Calculated properties

r2SCAN with hybrid band edges gives amorphous Sn0.6Sr0.4O1.6 on 4H-SiC (remark: a learned potential made the glass) a valence-edge offset (hole barrier) of 2.453 eV.
r2SCAN+rVV10 with HSE06 band edges gives a rutile-type IrO2(100) contact on cubic MgAl2O4(110) (remark: this method failed a lab check: a barrier's change between two metals on one substrate) a barrier height Φ_Bn of 4.81 eV and a barrier height Φ_Bp of 2.46 eV.
r2SCAN+rVV10 gives a H-phase Ti2AlN(0001)/M'-type GdTaO4(010) stack (remark: this method failed a lab check: work of separation) a work of interfacial separation of 2.40 J m-2.
r2SCAN+rVV10 gives Pm-3m LuPd(111) on Fm-3m K2SiF6(111) (remark: this method failed a lab check: work of separation) a work of interfacial separation of 0.30 J m-2.